| Compound | Case | Theory | Remark | Result |
|---|---|---|---|---|
| CH₃CH(CH₃)CHC(CH₃)CH₃ on Ru(0001) | - | rev-vdW-DF2 | - | shortest bond from adsorbate C to surface Ru 2.20 Å; shortest bond from adsorbate H to surface Ru 1.91 Å; longest C-C bond length within the adsorbate 1.54 Å; longest C-H bond length within the adsorbate 1.16 Å |
| gaseous YCl3(NH3) | name: amminetrichloroyttrium | binary-encounter-Bethe (BEB) theory on Hartree-Fock orbitals with an ωB97M-V threshold | not checked against measurements; Hartree-Fock's electronic state may differ from DFT's | total electron-impact ionization cross section at 12 eV 0.125 Å²; total electron-impact ionization cross section at 15 eV 2.46 Å²; total electron-impact ionization cross section at 20 eV 6.38 Å²; total electron-impact ionization cross section at 30 eV 11.4 Å²; total electron-impact ionization cross section at 50 eV 15.3 Å²; total electron-impact ionization cross section at 70 eV 16.1 Å² |